r²SCAN+D3(BJ) run on (100) monoclinic In₂S₂Se surface in C2, 19.8 Å slab (remark: doubtful: it includes the strain energy of another functional's geometry) finished: γ_surf = 0.52 J/m²
GGA-PBEsol run on (10-10) trigonal InGa₂N₃ surface in P-3m1, 8.0 Å slab finished: work function = 4.64 eV
PBE+D3(BJ) run on hexagonal MoWS₄ in P-6m2, iron dopant on a molybdenum site, site fraction 1/4 finished: net spin magnetization integrated over the cell = 2.003 μ_B, maximum site-projected spin moment = 1.763 μ_B
r²SCAN run on monoclinic Zn₃Cd₄MgO₈ in Pm, gallium dopant on a cadmium site (site 2 of 4), x_Ga = 12.5% finished: a-axis length = 8.022 Å, cell length b = 3.400 Å, cell length c = 8.090 Å, doped-site bond distance d_avg, averaged over the 4 nearest neighbours = 1.889 Å, relative change in volume per atom = -1.740 %
GGA-PBE run on orthorhombic Pt₂GeSi in Pmn2₁ (remark: doubtful: it includes the strain energy of another functional's geometry) finished: formation energy per atom = -0.52 eV per atom
DFT-LDA run on Co2NiCu2 in Immm finished: density of electronic states g(E) within roughly 0.2 eV on either side of the Fermi level = 0.954 states/eV per atom, spin polarisation of the electronic states near the Fermi level = -57.23 %, maximum site-projected spin moment = 1.453 μ_B
GGA-PBEsol run on (10-10) trigonal Zr₂HfN₃ surface in P-3m1, 8.3 Å slab finished: avg. NN distance rNN = 2.140 Å, z_max − z_min of the slab's atomic positions = 7.040 Å, shortest interatomic contact = 2.020 Å
r²SCAN run on cubic Laves phase Al₂Ca, lead dopant on an aluminum site, site fraction 1/16 finished: density of electronic states g(E) within roughly 0.4 eV on either side of the Fermi level = 0.444 states/eV per atom
r²SCAN run on monoclinic Sn₂Cu₃Ag₃ in Pm finished: density of electronic states g(E) within roughly 0.4 eV on either side of the Fermi level = 0.226 states/eV per atom
PBE0@PBE run on LiSi2N3 in Cmc21, (110) surface, 9.2 Å film finished: IP = 6.71 eV
PET-MAD-S 1.6 (machine-learned potential) run on (10-10) hexagonal Pd₂As surface in P-62m, 5.8 Å slab finished: γ_surf = 1.02 J/m²
GGA-PBEsol run on (001) rock salt InN surface, 11.6 Å slab finished: work function = 4.32 eV
DFT-LDA run on (0001) beta-Si₃N₄ surface, 5.8 Å slab finished: electron affinity = 4.18 eV [experimental value: Si3N4 (amorphous): electron affinity = 2.1 eV]
GGA-PBEsol run on CoAg in P-6m2, (11-20) surface, 8.0 Å film finished: work function = 4.29 eV
RPBE+D3 run on Ge3Si3N8 in Pm finished: theoretical widest DOS gap near the Fermi level EF = 3.029 eV, theoretical occupied-unoccupied gap = 3.029 eV
RPBE run on PtSnNb₂S₈, isolated sheet (remark: doubtful: it includes the strain energy of another functional's geometry) finished: formation energy per atom = -0.53 eV per atom